DFT results

formula; symmetry; system; theory; remark; largest spin moment on one atom [μB]
SnV2ZrSe8; C2; 2D sheet, 2 layers; r2SCAN+D3(BJ); -; 1.357
Mg15YC16N32; R-3m; -; DFT-HSE06; doubtful; 0.068